{"formula": "alpha-Al2O3", "sg": "R-3c", "case": "C on O's site next to N on O's site, in its lowest form at each charge", "xc": "DFT (r2SCAN)", "remark": "not checked against measurements", "relaxation volume in charge state -1 with the Fermi level at the valence band maximum [Å³]": 7.6, "relaxation volume at charge -1, Fermi level at the bottom of the conduction band [Å³]": -0.3, "dΔE_f/dε for (001) in-plane biaxial strain (positive in tension), q = -1, εF = 0 at the VBM [meV/%]": -351, "dE_f/dε for uniaxial stress ∥ [100] (ε > 0 in tension, q = -1, EF = E_VBM, min. over orientations) [meV/%]": -159, "maximum strain derivative of the defect formation energy over orientations, uniaxial tension along [100], charge state -1, Fermi level at the VBM [meV/%]": -79}
{"formula": "a-Ga-Zn-O (cation ratio Ga:Zn = 1:2)", "case": "O atom (bonded to 1 Ga and 2 Zn; to 1 Ga and 3 Zn without the defect; 2.87 Å from the defect) at an O vacancy holding two H (charge 0; as two H on metals; the missing O was bonded to 1 Ga and 3 Zn; nearest metals Zn at 2.0 Å, Ga at 2.2 Å, Zn at 2.3 Å, Zn at 2.3 Å and Ga at 3.3 Å)", "xc": "DFT (r2SCAN)", "remark": "such values missed their lab check; a learned potential made the glass", "¹⁷O quadrupole coupling C_Q (eQV_zz/h) [MHz]": 4.70, "quadrupolar asymmetry parameter ηQ": 0.68}
{"formula": "H-terminated Si0.5Ge0.5(100)-(2×1) with one H per dimer atom", "case": "etch step (*GeH)(*Si)2SiH + H2O2(g) → (*GeH)(*Si)SiH(OH) + *Si(OH) (H2O2 breaking the Si-Si back bond), at the Si that starts bonded to H at 1.49, Si at 2.35, Si at 2.36 and Ge at 2.46 Å, whose 2.36 Å bond breaks, 1.22 nm² cell", "xc": "r2SCAN+rVV10", "remark": "one random arrangement of the alloy", "ZPE correction to ΔE_rxn (product relative to separated reactants) [eV]": 0.05}
{"formula": "an S vacancy near the interface of h-BN on monolayer MoS2", "case": "1.5 Å into the monolayer MoS2 from interface 1", "xc": "HISS", "remark": "one site in one model; shallow levels aren't counted; the defect moves or rebonds away from this site; includes a wider rearrangement of the stack; a broken-symmetry spin state", "thermodynamically stable charge state for a Fermi energy at the VBM of single-layer MoS2 [e]": 1, "charge state with the lowest formation energy for EF at the CBM of ML MoS2 [e]": -1}